Calculations on InMe3 adsorbed on TiN(111), with a full layer of O in the places of the next N (non-dissociative adsorption, θ = 1.08 nm⁻²) with r2SCAN+rVV10 (remark: an idealized termination; at best metastable, as a reacted form is lower in r2SCAN+rVV10) yield a q_ads (Bader, net) of 0.09 e and a Φ(with adsorbate) − Φ(without adsorbate) of 0.07 eV.
With r2SCAN-D4//ωB97X-D3(BJ), we obtain for the gas-phase dissociative electron attachment e⁻ + ZrF4(OH2) → ZrF3(OH2)⁻ + F (remark: not checked against measurements) a thermochemical onset at 0 K of 6.11 eV.
Calculations on manganese on the molybdenum sublattice at the (110) stacking fault in MoSi₂ in I4/mmm, No. 139 (fault vector 1/4[11̄1]) with r2SCAN yield a magnetic moment of Mn far from the fault of 1.45 μB.
With PW6B95-D3(BJ)//ωB97X-D3(BJ), we obtain for the pre-reaction complex of the gas-phase reaction HfCl₄ + SiH₃OSiOSiH₃ → Hf(SiCl(OSiH₃)₂)Cl₃ (singlet; second reactant: a molecular model of a twofold Si, which is a silylene; surface modeled: silica) (remark: not checked against measurements) an enthalpy change from the free reactants at 298 K of -76.1 kJ mol⁻¹.
Calculations on rutile TiO₂ with 1 Ti replaced by Ce in a supercell of 8 formula units (stress-free, space group P1, the ideal rutile cell's axes a ≤ b) with LDA (remark: not checked against measurements) yield an a of 4.623 Å, a b lattice parameter of 4.624 Å, a cell parameter along the c axis of 3.012 Å, a formula-unit volume of 32.17 Å³ and a maximum lattice angle deviation from 90° of 1.6 degrees.
With ωB97M-V/SMD//B3LYP-D4, we obtain for the second Si–N cleavage intermediate of Si(NH₂)(OH)₂-NH₂ (SiN_x cluster model) in water with OH⁻ as the attacking species (3 further explicit waters, etchant at 1 mol/L, associative path; at this point: adduct) a Wiberg index of the scissile Si–N bond to the leaving group of 0.80, an IAO net charge q(Si) of the central atom of 1.80 e and a leaving N atom charge (IAO) of -1.05 e.
With RPBE on rescaled r2SCAN geometries, we obtain for interstitial F in Rh in Fm-3m (most stable site, F next to 4 Rh, F taken from HF with release of H2) (remark: not checked against measurements) an energy of solution ΔE_sol (ZPE not included) of 5.50 eV and a solution energy including r2SCAN zero-point energy of 5.48 eV.
With r2SCAN, we obtain for an In atom (bonded to 6 O; to 5 O without the defect; 2.88 Å from the defect) at interstitial H (charge -1; as a hydroxyl; nearest metals Zn at 2.4 Å, Zn at 2.6 Å, In at 2.8 Å, In at 2.8 Å and In at 2.9 Å) in non-crystalline InGaZnO₄ (remark: such values missed their lab check, which had only other elements; a learned potential made the glass; it may ionize in a larger cell; metals trap two of the electrons, and in HSE06 such forms are almost never as stable as charge +1; the sign means little, as η is near 1) a nuclear quadrupole interaction constant C_Q(¹¹⁵In) of 262 MHz and a quadrupolar asymmetry parameter η_Q of 0.99.